Pb2CdBi2 in I4/mmm / r2SCAN (remark: doubtful: it relaxed to a cell whose proportions differ from the given one's by over 8%; without LO-TO splitting) / highest optical phonon frequency at Γ: 97 cm⁻¹
BaBiBrCa in R-3m / SevenNet-0 (machine-learned potential) (remark: without LO-TO splitting) / highest optical phonon frequency at Γ: 154 cm⁻¹
Ga3In2P4Sb in Cm / PET-MAD-S 1.6 (machine-learned potential) (remark: without LO-TO splitting) / highest optical phonon frequency at Γ: 358 cm⁻¹
Hg3PbTe4 in P-43m / MACE-MPA-0 (machine-learned potential) (remark: without LO-TO splitting) / highest optical phonon frequency at Γ: 101 cm⁻¹
Hg5S4Te in I-4 / MACE-MPA-0 (machine-learned potential) (remark: without LO-TO splitting) / highest optical phonon frequency at Γ: 234 cm⁻¹
AgNaTe in Cmme / PBEsol (remark: without LO-TO splitting) / highest optical phonon frequency at Γ: 206 cm⁻¹
LaPt2Zn3 in P6/mmm / PET-OMat-S (machine-learned potential) (remark: without LO-TO splitting) / highest optical phonon frequency at Γ: 215 cm⁻¹
CrNi3 in Pmmm / MACE-MPA-0 (machine-learned potential) (remark: without LO-TO splitting) / highest optical phonon frequency at Γ: 249 cm⁻¹
CuIrNi6 in P4/mmm / SevenNet-0 (machine-learned potential) (remark: without LO-TO splitting) / highest optical phonon frequency at Γ: 271 cm⁻¹
Ag4CeIn2Y in P4/mmm / MACE-MPA-0 (machine-learned potential) (remark: without LO-TO splitting) / highest optical phonon frequency at Γ: 143 cm⁻¹
Au4Cd3Ti2 in P-3m1 / PBEsol (remark: without LO-TO splitting) / highest optical phonon frequency at Γ: 187 cm⁻¹
GeSSe in P4/mbm / SevenNet-l3i5 (machine-learned potential) (remark: without LO-TO splitting) / highest optical phonon frequency at Γ: 461 cm⁻¹